DFT results

Crystal; Symmetry; System; Functional; Remark; E_vac − E_VBM [eV]
Sb2SSeI2; Pm, monoclinic; nanosheet, N = 3 layers; HSE06+D3(BJ); doubtful; 5.81
SnPbMgSe3; P3m1, trigonal; (11-20) face, 6.2-Å-thick slab; HSE; -; 4.86
BiCa2F; P2_1/c, monoclinic; (001) face, 6.9-Å-thick slab; GGA-PBEsol; -; 3.48
hafnium molybdate (HfMo2O8); P-3m1, trigonal; nanosheet, N = 2 layers; r²SCAN+rVV10; -; 9.20